Calculated properties

TiN(100) (bare) versus OH-terminated a-SiO2 at 4.1 per nm², initial uptake of tricarbonyl(trimethylenemethane)ruthenium after the inhibitor butyltrihydroxysilane (100 Pa; a full layer wherever it stays), precursor at 10 Pa | transition-state theory on optB88-vdW//r2SCAN+rVV10 (no better than guessing on published processes) (remark: r2SCAN+rVV10 missed its lab check on sticking probabilities; first steps on ideal surfaces, not a film's selectivity; one patch of a glass that a learned potential made; the limits are for a further step that takes 1 s or no time; the reference surface relaxed to a lower form; the slab has a lower form; this approach missed its lab check on selectivity; uptake on SiO2 may be too high; uptake on TiN(100) may be too low) | lower end of the estimated range of log10 of the TiN(100) versus SiO2 uptake-rate ratio at 250 °C -77.5 | lower end of the estimated range of log10 of the TiN(100) versus SiO2 uptake-rate ratio at 350 °C -65.1 | upper limit of the common logarithm of the ratio of the uptake rate on the (100) surface of TiN to that on SiO2 at 250 °C -69.1 | upper limit of the common logarithm of the ratio of the uptake rate on the (100) surface of TiN to that on SiO2 at 350 °C -58.1